| compound | space group | system | theory | remark | result |
|---|---|---|---|---|---|
| isolated neutral Ag–Lu diatomic system | - | lowest-energy state found, separate α and β spatial orbitals | scalar-relativistic r²SCAN | - | N↑ − N↓ at 1 Å separation 2; N↑ − N↓ at 1.1 Å separation 2; N↑ − N↓ at 1.2 Å separation 2; N↑ − N↓ at 1.3 Å separation 2; N↑ − N↓ at 1.4 Å separation 2; N↑ − N↓ at 1.5 Å separation 2 |
| gas-phase dissociation SiCl2(SMe) → SiCl(SMe) + Cl | - | - | ωB97M-V//ωB97X-D3(BJ) | not checked against measurements | dissociation energy at 0 K 2.72 eV |
| pristine monoclinic ZrO2(-111) | - | Si atom (in Cl2HSi; bonded to H and 2 Cl, and to O of the surface) of reacted SiHCl3 (split into Cl2HSi (on O and Zr) and Cl (on Zr)), at a coverage of 0.75/nm² | r²SCAN ΔSCF on r²SCAN+rVV10 geometries | its lab check passed, but had no case like this; other products may be lower | Si 2p3/2 binding energy (referenced to the vacuum level of the adsorbate-free surface, calibrated to one measured line) 108.19 eV |
| 4H-carborundum | P63mc | F at an interstitial site, 4H polytype, charge state -1, C_3v symmetry | DFT-r2SCAN | further local modes may be missing | interatomic distance d_F–Si from the defect F, averaged over 3 adjacent Si atoms 1.866 Å; total magnetic moment (spin contribution) 0 μB |
| CoSi2 (cobalt disilicide) | - | (375) facet, fluorite structure, unreconstructed, stoichiometric, vicinal to (111), terraces terminated by a complete Si-Co-Si trilayer, second most stable edge termination in PBEsol at mid-range chemical potentials, lowest-coordinated atom 5-fold Si | r²SCAN+rVV10 on rescaled PBEsol geometries | not checked against measurements | electron work function 5.01 eV |
| silicon (111) surface, fully chlorine-terminated with one Cl per top Si atom, after adsorbing 5.2 Cl per nm² | - | removal of one surface atom as SiCl4(g), A = 1.15 nm² per surface cell | RPBE//r²SCAN+rVV10 | not checked against measurements; a rebuilt layer, which a real surface needn't reach; an upper bound | minimum removal energy over the sites sampled, any ligands coming from the surface 0.92 eV |
| atomic H adsorbed on TiN(111), with a full layer of F in the places of the next N | - | surface coverage 1.08 /nm² | rev-vdW-DF2 | an idealized termination; a bond of the surface opens | shortest bond from adsorbate H to surface Ti 1.78 Å |
| hydroxylated α-cristobalite SiO2(101) with 4.9 single silanols per nm² | - | reaction O-H* + RuCpEt(CO)2 → O-Ru(C5H5)(CO)2* + C2H6 (first ligand exchange), lateral cell area of 1.63 nm² | transition-state theory on HSE06-D3(BJ)//r²SCAN+rVV10 | r2SCAN+rVV10 missed its lab check on barriers | log10 of the rate constant in s⁻¹ from the adsorbed state at 100 °C -4.0; log10 of the rate constant in s⁻¹ from the adsorbed state at 200 °C -0.4; log10 of the rate constant in s⁻¹ from the adsorbed state at 300 °C 1.9; log10 of the rate constant in s⁻¹ from the adsorbed state at 400 °C 3.5 |
| OSG network (SiCOH) of composition Si27C18O45H54 with 1.5 silicon atoms per CH3 group | - | reaction Si-O + HBr → Si-Br + H-O of one molecule with one Si-O bond, at one typical 1.62 Å bond of the attacked SiO4 unit, leaving O shared by 2 Si with a bond angle of 139°, product-state values | r²SCAN+rVV10 | the glass is a bond-switching model | internuclear distance r between the attacked silicon and the leaving oxygen 3.28 Å; d(Si–Br) between the attacked atom and the Br from the molecule 2.24 Å; distance between the attacking molecule's bromine and the transferring hydrogen 2.44 Å; separation between the departing oxygen and the hydrogen being transferred 0.97 Å |
| MoOBr2* dissociation to MoBr2* + O* over the hexagonal MoSi2(10-11) surface with Si termination | - | - | harmonic transition-state theory on rev-vdW-DF2 | this method missed its lab check on barriers | log10 of the forward rate constant in s⁻¹ at 200 °C 0.5; log10 of the forward rate constant in s⁻¹ at 300 °C 2.7; log10 of the forward rate constant in s⁻¹ at 400 °C 4.2; 300 °C reverse rate constant per site at unit coverages, log10(k/s⁻¹) 5.4 |
| polar orthorhombic ZrO2 with Ge substituting for 9.38% of the cations | - | unstressed, one Zr29Ge3O64 SQS, uniform polarization inversion, SA-type oxygen displacement across the cation planes, Pbcm structure on the path | DFT (LDA) | not checked against measurements; the polar phase is strongly distorted | energy barrier to polarisation reversal, ΔE_b 149.1 meV per formula unit; ΔE between final and initial polarization states, E_final − E_initial, with dopants kept on their original sites -0.5 meV per formula unit; c-axis spontaneous polarization, half the polarization change on switching 81.5 μC/cm2 |
| FeBr + O⁺ + 2e⁻ channel in the electron ionization of gas-phase FeOBr | - | - | ωB97M-V//ωB97X-D3(BJ) | not checked against measurements; a ground state's spin is unsure | minimum energy thermochemically required for the reaction at 0 K 18.25 eV |
| CH2C(CH2)NH adsorption on Ni-terminated δ-Ni2Si(100), axes ordered b < a < c | - | - | rev-vdW-DF2 | - | Bader net charge Q_ads -0.50 e; Δφ on adsorption at 1.05 nm² per adsorbate -0.37 eV; highest-frequency harmonic mode of the adsorbate 3365 cm⁻¹ |
| an isolated pair of neutral N and Pd atoms | - | lowest electronic state found, positive if the Pd end is positive | scalar-relativistic r²SCAN | - | dipole moment at a separation of 1 Å -2.61 D; dipole moment at a separation of 1.1 Å -0.48 D; dipole moment at a separation of 1.2 Å 0.16 D; dipole moment at a separation of 1.3 Å 0.83 D; dipole moment at a separation of 1.4 Å 1.45 D; dipole moment at a separation of 1.5 Å 1.99 D |
| Si dangling bond back-bonded to three Si atoms near the Si2N2O/Si(001) interface | - | 1.0 Å into the Si from interface 2, total charge 0, reaction: Si-H + HF → Si-F + H2 | DFT-r2SCAN | one path at one site in one model; the bonds that change differ from those named; not checked against measurements | initial-state energy relative to the isolated neutral passivated site and gas-phase HF 0.46 eV; TS energy vs. isolated neutral passivated site + HF(g) 2.00 eV; FS energy vs. lone neutral passivated center and HF(g) -0.10 eV; reaction energy from isolated reactants to isolated products -0.86 eV |
| *Al(C2H5)3I → *Al(C2H5)3 + *I on theta-CuAl2(001) (Al-terminated) | - | - | harmonic transition-state theory on RPBE//rev-vdW-DF2 | only an estimate, as no saddle converged | log10 of the forward rate constant in s⁻¹ at 200 °C 8.8; log10 of the forward rate constant in s⁻¹ at 300 °C 9.5; log10 of the forward rate constant in s⁻¹ at 400 °C 10.0; 300 °C reverse rate constant per site at unit coverages, log10(k/s⁻¹) 10.3 |